{"compound": "As4XeKrO6", "space_group": "#1", "method": "vdW-DF3-opt2", "volume [Å³ per atom]": 22.9}
{"compound": "Li2PdH2", "space_group": "I4/mmm", "method": "r2SCAN meta-GGA", "volume [Å³ per atom]": 9.8}
{"compound": "Na5O(OH)3", "space_group": "#8", "system": "element: Na, temperature: 600, vacancies: 2", "method": "PET-MAD, by classical dynamics", "remark": "an upper limit", "log10 of Na's tracer diffusion coefficient (or its upper limit) at 600 K with 2% of its sites empty, in dynamics under a universal potential [cm²/s]": -5.49, "log10 of Na's ionic conductivity (or its upper limit) at 600 K with 2% of its sites empty, in dynamics under a universal potential [S/cm]": -0.50}
{"compound": "Sr2Br3Cl", "space_group": "Pn-3m", "method": "HSE06 hybrid DFT", "theoretical least direct gap [eV]": 5.62}